Computed values

AsMnV in P4/nmm, tetragonal / DFT (r2SCAN) / F_vib(50 K) 36 meV/atom / F_vib(100 K) 34 meV/atom / F_vib(200 K) 18 meV/atom / F_vib(298 K) -7 meV/atom / F_vib(600 K) -128 meV/atom / F_vib(1000 K) -347 meV/atom